We ran r2SCAN+SOC on a (100)-oriented surface of orthorhombic ordered InAs0.8Sb0.2 in Imm2, orthorhombic (4.4 Å thick film) (remark: doubtful: it includes the strain energy of another functional's geometry) and found that its surface energy is 0.44 J m⁻².

We ran r²SCAN on a (10-10)-oriented surface of trigonal Cs3F2Cl in P-3m1, trigonal (3.8 Å thick film) and found that its surface energy is 0.25 J m⁻².

When a (100)-oriented surface of orthorhombic YAsO in Imm2, orthorhombic (5.9 Å thick film) is calculated with r²SCAN (remark: doubtful: the cell's symmetry or starting geometry may have kept it from a lower structure), the surface energy is 1.07 J m⁻².

We ran PET-MAD-S 1.6 (machine-learned potential) on a (100)-oriented surface of tetragonal RhRuBaP2 in I-4m2, tetragonal (7.9 Å thick film) and found that its surface energy is 1.30 J m⁻².

When the (001) surface of BaCuAs in P213 (13.2 Å film) is calculated with HSE06, the surface energy is 0.60 J m⁻².

When the (100) surface of IrRhNi2 in I-4m2 (5.4 Å film) is calculated with PBEsol, the surface energy is 2.92 J m⁻².

We ran PET-OMAD-S (machine-learned potential) on a (100)-oriented surface of tetragonal AgAuMg2Ba in I4mm, tetragonal (4.5 Å thick film) and found that its surface energy is 0.67 J m⁻².

When a (111)-oriented surface of cubic In2Sc6N in Fm-3m, cubic (20.6 Å thick film) is calculated with HISS (remark: doubtful: it includes the strain energy of another functional's geometry), the surface energy is 1.19 J m⁻².

When a (111)-oriented surface of cubic In2Sc6O in Fm-3m, cubic (15.4 Å thick film) is calculated with SevenNet-l3i5 (machine-learned potential), the surface energy is 0.90 J m⁻².

We ran r2SCAN+D4 on a (110)-oriented surface of orthorhombic LaSO in Cmce, orthorhombic (10.7 Å thick film) (remark: doubtful: it includes the strain energy of another functional's geometry) and found that its surface energy is 1.09 J m⁻².

We ran MEAM (force field) on the (101) surface of Ca3Mg4 in I4/mmm (11.1 Å film) and found that its surface energy is 0.65 J m⁻².

When a (110)-oriented surface of tetragonal Fe4VTi3 in P4/mmm, tetragonal (6.1 Å thick film) is calculated with MACE-MPA-0 (machine-learned potential), the surface energy is 2.39 J m⁻².

We ran r²SCAN on the (100) surface of ScSeS in P-1 (14.9 Å film) and found that its surface energy is 0.70 J m⁻².

When the (101) surface of BaCaGa in P4/nmm (8.6 Å film) is calculated with vdW-DF3-opt2 (remark: doubtful: it includes the strain energy of another functional's geometry), the surface energy is 0.58 J m⁻².

When a (11-20)-oriented surface of trigonal K3Cl2I in P-3m1, trigonal (4.6 Å thick film) is calculated with r2SCAN+D3(BJ), the surface energy is 0.28 J m⁻².

When a (010)-oriented surface of monoclinic SnGa3Pd in P2_1/m, monoclinic (7.8 Å thick film) is calculated with MS1 (remark: doubtful: it includes the strain energy of another functional's geometry), the surface energy is 0.75 J m⁻².

We ran vdW-DF2 on a (10-10)-oriented surface of hexagonal Al3Ga2CuY3 in P-62m, hexagonal (6.0 Å thick film) (remark: doubtful: it includes the strain energy of another functional's geometry) and found that its surface energy is 1.02 J m⁻².

We ran PET-OMat-S (machine-learned potential) on the (10-10) surface of Ta5Mo in P-3m1 (4.0 Å film) and found that its surface energy is 2.59 J m⁻².

When a (100)-oriented surface of orthorhombic SnCs2BrI3 in Immm, orthorhombic (8.6 Å thick film) is calculated with r2SCAN+D3(BJ) (remark: doubtful: the k-mesh, or the interpolation on it, may be too coarse), the surface energy is 0.16 J m⁻².

When a (11-20)-oriented surface of hexagonal InZnZr4C2 in P-6m2, hexagonal (5.0 Å thick film) is calculated with PBEsol, the surface energy is 2.06 J m⁻².

When the (11-20) surface of Ru2Rh2Co3 in R3m (6.5 Å film) is calculated with vdW-DF2 (remark: doubtful: it includes the strain energy of another functional's geometry), the surface energy is 1.81 J m⁻².

We ran MACE-MPA-0 (machine-learned potential) on a (110)-oriented surface of tetragonal PtRu3GeSi3 in P4mm, tetragonal (4.2 Å thick film) and found that its surface energy is 1.13 J m⁻².

We ran SG4 on a (010)-oriented surface of monoclinic ordered ZnSe0.5Te0.5 in Cm, monoclinic (8.3 Å thick film) (remark: doubtful: it includes the strain energy of another functional's geometry) and found that its surface energy is 0.30 J m⁻².

When a (100)-oriented surface of orthorhombic Al2Ba3Ge2 in Immm, orthorhombic (8.6 Å thick film) is calculated with r²SCAN, the surface energy is 0.76 J m⁻².